AcFrMnSe3 (Cmcm)
functional: r2SCAN+rVV10
volume: 35 Å³/atom

Sr2Pa(SH)S4 (Cmc21)
functional: r²SCAN
volume: 24 Å³/atom

Cd2Cl2F5Rb3 (I4/mmm)
functional: r²SCAN
volume: 21 Å³/atom

I5Rb3Tl2 (C2/m)
functional: r2SCAN+rVV10
volume: 46 Å³/atom

AsBiIn2 (I-42d)
functional: r2SCAN+rVV10
volume: 33 Å³/atom

OPt2Zr4 (I4/mmm)
functional: r²SCAN
volume: 19 Å³/atom

GaPt6Zn8 (R-3)
functional: r²SCAN
volume: 16 Å³/atom

Ir4Mo2Ni3 (C2/m)
functional: r²SCAN
volume: 13 Å³/atom